Calculated properties

At the HISS level, MgVF₆ (C2/m, #12) (ordering with C2/m symmetry, 56% of pairs unlike) shows a magnetic moment per atom of 0.12 μB per atom.

At the r2SCAN level, CsHfBr3 (P63/mmc) shows a ΔHf of -1.59 eV atom⁻¹.

At the r2SCAN level, Zn5Sc3 (Cmmm) shows an incompressibility of 82 GPa.

At the HSE06 level, Y₂Nb₂SiO₉ (C2/m, #12) shows a calculated VBM–CBM gap of 1.10 eV.

At the SCAN level, CsSrCaO₆I (R3, #146) (remark: doubtful: it includes the strain energy of another functional's geometry) shows a ΔHf of -1.95 eV atom⁻¹.

At the r2SCAN-L level, Ti2ZrRuN4 (P-6m2) shows a DOS within ~0.2 eV of EF of 0.750 states/eV per atom.

According to PET-OMat-S (machine-learned potential), PbMoSe₄ (P1̄, #2) (remark: doubtful: it relaxed to a cell whose proportions differ from the given one's by over 8%) has a lowest zone-center optical phonon frequency (negative if imaginary) of 27.90 cm⁻¹.

At the HISS level, LaIrGa₂ (Cmcm, #63) shows a DOS within ~0.2 eV of EF of 0.467 states/eV per atom.